Computed values

CdHgSSe (P3m1) | Stillinger-Weber (force field) | frequency of the lowest Γ-point optical mode (negative values denote imaginary frequencies): 64.78 cm^-1
FeB-type TiSi, (001)-oriented surface, 7.4 Å slab | rev-vdW-DF2 | density of electronic states g(E) within roughly 0.2 eV on either side of the Fermi level: 1.084 states/eV per atom